Computed values

r2SCAN meta-GGA run on orthorhombic Co1 Cu1 Si2 in Pmc21, (001) plane strained biaxially by +2% finished: density of states within about 0.2 eV of the Fermi energy = 0.297 states/eV per atom
SevenNet-l3i5 (machine-learned potential) run on trigonal C4 Mo3 Si2 Zr3 in P-3m1 (remark: without LO-TO splitting) finished: highest phonon wavenumber at q = 0 (without LO–TO splitting) = 640 cm^-1
HSE06@PBE run on monoclinic Bi3 La1 O8 in Cm, (100) in-plane biaxial strain of +4.5%, no out-of-plane cell relaxation finished: calculated E_gap = 1.60 eV
DFT (PBE) run on hcp Pd (remark: without LO-TO splitting) finished: highest phonon wavenumber at q = 0 (without LO–TO splitting) = 206 cm^-1
DFT (PBE) run on monoclinic Au3 Ni3 Sn2 in Pm, (001) plane strained biaxially by -0.5% finished: energy relative to the unstrained structure = 0.280 meV/atom, mean in-plane normal stress in the tension-positive convention = -0.468 GPa
PBE+D3(BJ) run on rhombohedral Ga1 In1 S1 Se1 in R3m, +3% uniaxial strain parallel to [11-20] finished: volume = 25.6 Å³/atom
DFT (PBE) run on VCr4SiC in Cmc21 finished: max. atomic spin moment ms = 0.010 μB
DFT (PBE) run on tetragonal Cu1 In1 O1 in P4222 finished: volume = 18.6 Å³/atom
r2SCAN meta-GGA run on Ba2NiB6O12 in R-3 finished: calculated lowest unoccupied minus highest occupied band energy on the Brillouin-zone sampling grid (can exceed the band gap, 0 if smaller than 0.1 eV) = 3.28 eV
DFT (PBEsol) run on hexagonal Al1 C2 Sn1 Ti4 in P-6m2, strained +6.75% in shear between [11-20] and [0001] finished: ⟨dNN⟩ = 2.265 Å, shortest center-to-vertex distance in the Sn coordination polyhedron = 2.842 Å, maximum first-shell Sn–neighbour separation r_max = 3.092 Å
r2SCAN meta-GGA run on monoclinic TiO finished: density of states within about 0.2 eV of the Fermi energy = 0.345 states/eV per atom
DFT (PBEsol) run on tetragonal Cu1 Li1 Sb6 Zr4 in I-42m, -2% uniaxial strain parallel to [110] finished: volume = 21.6 Å³/atom